According to LDA, hexagonal Fe$_3$As (space group P6$_3$/mmc) (remark: doubtful: it includes the strain energy of another functional's geometry) has an energy per atom referenced to the Pm-3m structure of -43.09 meV/atom.

At the HSE06 level, D022 NbAl$_3$ (space group I4/mmm) (remark: doubtful: it includes the strain energy of another functional's geometry) shows an energy per atom referenced to the Pm-3m structure of -201.4 meV/atom.

According to LDA, cubic CsMgF$_3$ (space group Pm-3m) (initial structure: P4/mbm) has an energy per atom referenced to the Pm-3m structure of 0.01 meV/atom.

At the r2SCAN+D3(BJ) level, cubic CsGaCl$_3$ (space group Fm-3m) (remark: doubtful: it includes the strain energy of another functional's geometry) shows an energy per atom referenced to the Pm-3m structure of -48.93 meV/atom.

At the rSCAN level, cubic LaSb (space group F-43m) (remark: doubtful: it includes the strain energy of another functional's geometry) shows an energy per atom referenced to the Pm-3m structure of 230.6 meV/atom.

According to LDA, hexagonal VPt$_3$ (space group P6$_3$/mmc) (remark: doubtful: it includes the strain energy of another functional's geometry) has an energy per atom referenced to the Pm-3m structure of -58.13 meV/atom.

At the B1WC level, alpha-Li$_3$N (remark: doubtful: it includes the strain energy of another functional's geometry) shows an energy per atom referenced to the Pm-3m structure of -14.87 meV/atom.

According to r2SCAN+D3(BJ), orthorhombic CdAg$_3$ (space group Cmcm) (remark: doubtful: it includes the strain energy of another functional's geometry) has an energy per atom referenced to the Pm-3m structure of 14.00 meV/atom.

At the LDA level, cubic SrHfO3 (space group Pm-3m) (started as Pmmm) (remark: doubtful: it includes the strain energy of another functional's geometry) shows an energy per atom referenced to the Pm-3m structure of 0.02 meV/atom.

At the BLYP level, tetragonal Pd$_3$Al (space group I4/mmm) (remark: doubtful: it includes the strain energy of another functional's geometry) shows an energy per atom referenced to the Pm-3m structure of -13.82 meV/atom.

At the PBEsol level, orthorhombic CsPbBr$_3$ shows an energy per atom referenced to the Pm-3m structure of -21.00 meV/atom.

At the RPA@PBEsol level, hexagonal Ni$_3$Fe (space group P6$_3$/mmc) (remark: doubtful: it includes the strain energy of another functional's geometry) shows an energy per atom referenced to the Pm-3m structure of 6.12 meV/atom.